Simulation summary

Crystal; Space group; Case; Method; Remark; Result
interstitial oxygen near the interfaces of SiO₂ with the two polar faces of 4H-SiC (model 3); -; 0.7 Å into the amorphous SiO2 from interface 1, the Si face, (0001), of 4H-SiC against SiO2, bonded to 1 C + 1 Si at charge +2, bonded to 2 Si at charge -2; r²SCAN; "one site in one model; a charge may be bound only by the small cell; the same calculation in HSE06 missed its lab check"; "U_eff = E(q+1) + E(q−1) − 2E(q) at q = 0 3.07 eV; U_eff = E(q+1) + E(q−1) − 2E(q) at q = -1 0.21 eV"
elementary step Al(CH₃)₃* + * → Al(CH₃)₂* + CH₃* on Al-terminated Ni₂Al₃(101̄1); -; -; rev-vdW-DF2; the saddle has no imaginary mode on a rigid slab; "Al-C bond length in the transition state (breaking bond) 2.43 Å; q_ads(TS), net Bader charge -0.59 e; ZPE correction to E_a,fwd -0.01 eV"
reaction SiH₂I₂* → SiHI₂* + H* on Si-terminated tetragonal MoSi₂(112) precovered with 4.0 N(CH₃)₂ per nm²; -; simulation cell of 1.24 nm² in the surface plane; RPBE//rev-vdW-DF2; the surface itself rearranges; E_a,rev (from separately adsorbed products) 0.84 eV
metathesis reaction SnH₂Cl₂ + BH₃ → SnH₃Cl + BH₂Cl in the gas phase; -; -; ωB97X-D3(BJ); -; "molar reaction entropy Δ_rS at T = 298 K and p = 1 bar 8.5 J/(mol K); zero-point vibrational energy contribution to the heat of reaction 0.6 kJ mol⁻¹"
initially bare hexagonal La₂O₃(0001) after adsorption of 7.5 HF per nm²; -; lateral cell area of 1.20 nm²; r2SCAN+rVV10; a rebuilt layer, which a real surface needn't reach; "⟨q_Bader⟩, added H, CN_O = 1 0.53 e; average H-O distance for added H with 1 bonded O neighbors 0.961 Å"
non-crystalline In-Ga oxide of metal composition In:Ga = 1:5; -; "O atom (bonded to 3 Ga; to 4 Ga without the defect; 1.79 Å from the defect) at an O vacancy with one H 2.9 Å away (charge -1; as H on metal; the missing O was bonded to 4 Ga; the metals nearest to the vacant site are Ga at 1.4 Å, Ga at 1.5 Å, Ga at 2.4 Å, Ga at 3.5 Å and Ga at 3.8 Å)"; r²SCAN; "not checked against measurements; a learned potential made the glass; metals trap two of the electrons, and in HSE06 such forms are almost never as stable as charge +1; without the cell's charged background, about 0.2 eV higher per unit of positive charge; with the core hole its sign may differ"; "O 1s BE shift (initial state only) vs. mean O BE of the defect-free film -0.59 eV; initial-state O 1s core-level binding energy shift relative to the same atom in the defect-free structure -0.36 eV"
otherwise saturated H/Si(001)-(2×1) surface; -; reaction Br* + H* → HBr(g) (recombinative desorption) at facing atoms of two dimer rows (Si-Br and Ge-H), periodic cell with a 2.36 nm² cross section; r2SCAN+rVV10; -; change in slab dipole per cell along the outward normal from before to after the step, once any volatile product has left 0.11 e Å
amorphous In-Ga-Zn oxide (In:Ga:Zn = 3:1:1); -; "O atom (bonded to 1 In, 1 Ga and 1 Zn; 3.74 Å from the defect) at an O vacancy with one H 2.7 Å away (charge -1; as H on metal; the missing O was bonded to 2 In and 1 Ga; the metals nearest to the vacant site are In at 1.5 Å, Ga at 1.7 Å, In at 2.9 Å, Zn at 3.2 Å and In at 3.3 Å)"; r²SCAN; "not checked against measurements; a learned potential made the glass; metals trap two of the electrons, and in HSE06 such forms are almost never as stable as charge +1; includes a lasting rearrangement of the glass; without the cell's charged background, about 0.2 eV higher per unit of positive charge; with the core hole its sign may differ"; "O 1s BE shift (initial state only) vs. mean O BE of the defect-free film -0.09 eV; initial-state O 1s core-level binding energy shift relative to the same atom in the defect-free structure -0.10 eV"
fluorinated bixbyite-type Y₂O₃(111) with 3.1 F atoms/nm² in bridge sites; -; "Si atom (in C3H9Si; bonded to 3 C, and to O of the surface) of reacted SiMe3Cl (split into C3H9Si (on O) and Cl (on Y)), surface coverage 0.52 nm⁻²"; r2SCAN ΔSCF on r2SCAN+rVV10 geometries; "not checked against measurements; other products may be lower"; "Si 2p3/2 BE shift referenced to Si attached to 3 C and one Cl in chlorotrimethylsilane vapor -1.05 eV; ΔE_IS(Si 2p3/2) relative to Si bonded to 3 C and Cl in gaseous SiMe3Cl -0.16 eV; final-state effect in the Si 2p3/2 core-level binding energy shift with respect to Si coordinated to 3 C and Cl in gas-phase TMCS -0.89 eV"
TiSi2; Cmcm; Ir migration by the interstitial mechanism, axes a < c < b; r²SCAN; not checked against measurements; "activation energy for migration within the (010) plane 3.31 eV; upper bound on the migration barrier for three-dimensional diffusion 4.54 eV; transition-state solution energy of Ir, highest saddle, vs. elemental bulk Ir 3.88 eV"
a-In–Ga–Zn–O with cation ratio In:Ga:Zn = 3:1:2; -; "O atom (neighbours Ga at 1.86 Å (which has 4 O), Ga at 1.88 Å (4 O), Ga at 1.89 Å (3 O); 3.09 Å from the defect) at an O vacancy with one H 3.6 Å away (charge 0; as H on metal; the missing O was bonded to 3 In and 1 Ga; the metals nearest to the vacant site are Zn at 1.7 Å, Ga at 1.8 Å, In at 2.5 Å, Zn at 2.9 Å and Zn at 3.5 Å)"; HSE06 on r2SCAN geometries; "not checked against measurements; a learned potential made the glass; this form is never the stable one in HSE06"; "¹⁷O isotropic hfcc -65.5 MHz; ¹⁷O hyperfine coupling A_xx (smallest-magnitude principal value) -56.3 MHz; ¹⁷O hyperfine coupling A_yy (intermediate-magnitude principal value) -56.8 MHz; ¹⁷O hyperfine principal value (largest in magnitude) -83.5 MHz"
ZrO₂/SiO₂ gate stack on Si(001); -; "O atom (bonded to 2 Si at 1.62 to 1.69 Å with an angle of 140°; 3.4 Å from the defect's centre; 1.0 Å into the amorphous SiO2 from the Si/SiO2 interface at the channel's upper face) at a Si dangling bond (backed by three Si) (charge -1; 0.2 Å into the Si from the Si/SiO2 interface at the channel's upper face) in a stack"; PBEsol ΔSCF on HSE06 geometries; "atoms' shifts narrowly missed their lab check; one small model of the interface"; "O 1s XPS peak shift on the binding-energy scale, measured from the mean position inside the defect-free amorphous SiO₂ covering the top of the channel -1.07 eV; O 1s shift, initial-state part, relative to the mean line inside the defect-free amorphous SiO₂ on the upper face of the channel -0.35 eV; O 1s shift, final-state (screening) part, relative to the mean line inside the defect-free amorphous SiO₂ on the upper face of the channel -0.72 eV"